* Mg2TaN3 (C2/c), (110) surface, 9.9 Å film: vdW-DF-C09 computed band gap 1.9 eV
* In3Ru, thin (100)-oriented layer, about 7 Å thick, with Ga for the outermost In: HSE06 computed band gap 0.0 eV